First-principles data

crystal & symmetry & method & remark & formation energy from the elements [eV/atom] \\
\hline
Mo$_6$NbTaTi$_4$ & No. 8 & r2SCAN+rVV10 & doubtful: it includes the strain energy of another functional's geometry & -0.12 \\